First-principles data

formula	symmetry	system	theory	remark	result
Er$_3$Si$_5$(11$\bar{2}$1) surface	P$\bar{6}$2m	-	r²SCAN	-	surface energy σ 1.1 J m-2
luzonite-type In$_{0.75}$Ga$_{0.25}$As	P$\bar{4}$3m	Zn$_{\mathrm{Ga}}$	a hydrogen-like model (on r2SCAN+rVV10's band mass)	a hydrogen-like estimate	acceptor CTL w.r.t. VBM 0.03 eV; depth of the defect's deepest level from the nearer band edge 0.03 eV
Ca7CuNi12O32	Cm	-	r2SCAN+U	-	enthalpy of formation -1.5 eV atom⁻¹
AgC3ON3	Pbca	-	HSE06	-	theoretical smallest direct band-gap energy E$_g$,dir 2.98 eV; bandgap calculated with spin–orbit coupling (SOC) 2.92 eV